Calculated properties

With HISS, we obtain for a neutral missing C atom (VC) (site 3 of 3) in monoclinic NiCsC3N3S3 (P21/c) (44 atoms per supercell) a calculated widest gap near the Fermi level of 2.829 eV, a calculated gap between filled and empty levels of 2.829 eV, a net spin moment of the cell of 8 μB and a largest spin moment on one atom of 1.734 μB.